{"formula": "CsNbBr6 (cesium niobium bromide)", "sg": "C2/c", "xc": "r²SCAN+rVV10", "density [g/cm³]": 4.51, "energy above competing phases [meV/atom]": -58, "cohesive energy [eV/atom]": 3.38}